DFT results

| Crystal | System | Theory | Remark | Relative energy ΔE of the reactant complex (free gas + empty glass = 0) [eV] |
|---|---|---|---|---|
| non-crystalline GeS2 | reaction S-S + HBr → S-Br + H-S of one molecule with one S-S bond, at one 2.06 Å bond picked for a low product, with the attacked S bonded to 1 S and 1 Ge, and the leaving S to 1 S and 1 Ge at an angle of 114° to the bond | PBE0-D3(BJ) on r2SCAN+rVV10 geometries | not checked against measurements; a learned potential made the glass | -0.53 |